First-principles data

Q: What does r2SCAN+rVV10 give for an adatom of Au on free-standing monolayer WSe2 (2H) under 4% biaxial tension (remark: not checked against measurements)?
A: The formation energy when neutral (from fcc Au) is 2.84 eV.